Computed values

We ran r2SCAN+rVV10 on one NO molecule in Si₃₂P₄O₇₄ model of phosphosilicate glass with one phosphorus atom per eight silicon atoms (deepest energy well in a single cell, centered 3.12 Å from the closest atom of the undisturbed matrix, with a closest O–O contact of 3.08 Å) (remark: not checked against measurements; the glass is a bond-switching model; the search can miss sites where the gas takes an electron or reacts) and found that its E(host + dissolved gas) − E(host) − E(free gas) is -0.40 eV and its zero-point energy correction to the solution energy is 0.02 eV. We ran PBE0-D3(BJ) on r2SCAN+rVV10 geometries on one He atom in porous organosilicate glass (SiCOH) with two methyl groups to three Si (modelled as Si27C18O45H54) (at one cell's lowest site, centred 2.78 Å from the nearest atom of the undisturbed glass, closest contact He to H 2.80 Å) (remark: not checked against measurements; the glass is a bond-switching model) and found that its E(host + dissolved gas) − E(host) − E(free gas) is -0.03 eV.